With r²SCAN, we obtain for monoclinic CdAg4Si2S7 (Cc, monoclinic) an electronic dielectric permittivity εel (r2SCAN meta-GGA) of 5.96. In the lab, CuGaTe2 (I-42d) shows an electronic permittivity of 8 (298 K, from refractive index squared). With r²SCAN, we obtain for chalcopyrite CuGaTe2 (I-42d) an electronic dielectric permittivity εel (r2SCAN meta-GGA) of 11.53. With r²SCAN, we obtain for monoclinic ZnCu2SiTe2S2 (C2, monoclinic) an electronic dielectric permittivity εel (r2SCAN meta-GGA) of 8.79. With r²SCAN, we obtain for hexagonal tungsten silicide an electronic dielectric permittivity εel (r2SCAN meta-GGA) of 26.14.